DFT results

When a neutral silicon-site vacancy in Si3C3H4 [Imm2, orthorhombic] is calculated with r2SCANh, the change in net spin moment caused by a single vacancy is 0.00 μ_B. We ran r2SCAN+U on a neutral oxygen-site vacancy in Mn8Sb16O33 [P1, triclinic] and found that its change in net spin moment caused by a single vacancy is 0.00 μ_B. We ran DFT-r2SCAN on a neutral C vacancy in ScZrC [F-43m] and found that its change in net spin moment caused by a single vacancy is 0.00 μ_B. When a neutral thallium-site vacancy in TlHoW2O8 [C2/c, monoclinic] is calculated with DFT-r2SCAN (remark: 4f moments left out), the change in net spin moment caused by a single vacancy is 0.00 μ_B. We ran DFT-r2SCAN on a neutral oxygen-site vacancy in KSr3Ir2Ta2O12 [Pn-3, cubic] and found that its change in net spin moment caused by a single vacancy is -0.10 μ_B. We ran r2SCAN+rVV10 on a neutral selenium-site vacancy in Ca6Ga2As2Se5 [R-3m, rhombohedral] and found that its change in net spin moment caused by a single vacancy is 0.00 μ_B. We ran r2SCAN+rVV10 on a neutral arsenic-site vacancy in AsTe3 [R-3m, rhombohedral] and found that its change in net spin moment caused by a single vacancy is 0.00 μ_B. When a neutral neodymium-site vacancy in neodymium oxycarbonate (Nd2O2(CO3)) [Cmcm, orthorhombic] is calculated with DFT-r2SCAN (remark: 4f moments left out), the change in net spin moment caused by a single vacancy is 3 μ_B.